{"formula": "K2NbSbO6", "sg": "Fm-3m", "xc": "LAK", "remark": "doubtful: it includes the strain energy of another functional's geometry", "energy of formation [eV/atom]": -2.33}
{"formula": "cubic CaOsS3", "sg": "No. 221", "xc": "PBE", "energy of formation [eV/atom]": -0.33}
{"formula": "cubic K2SnCl6", "sg": "Fm-3m", "xc": "rSCAN", "remark": "doubtful: it includes the strain energy of another functional's geometry", "energy of formation [eV/atom]": -1.69, "measured": "formation enthalpy = -1477 kJ/mol (298 K)"}
{"formula": "tetragonal AsGa2AlN4", "sg": "No. 111", "xc": "LDA", "remark": "doubtful: it includes the strain energy of another functional's geometry", "energy of formation [eV/atom]": -0.50}
{"formula": "PdSb2", "sg": "Pa-3", "xc": "PW91", "remark": "doubtful: it includes the strain energy of another functional's geometry", "energy of formation [eV/atom]": -0.27}
{"formula": "InGa3TeSe3", "sg": "P3m1", "xc": "PBEsol+D3(BJ)", "remark": "doubtful: it includes the strain energy of another functional's geometry", "energy of formation [eV/atom]": -0.41}
{"formula": "orthorhombic InAl11", "sg": "No. 38", "xc": "PET-OMat-S (machine-learned potential)", "energy of formation [eV/atom]": 0.07}
{"formula": "orthorhombic Cs2LiVO4", "sg": "No. 36", "xc": "PBE+U", "energy of formation [eV/atom]": -2.39}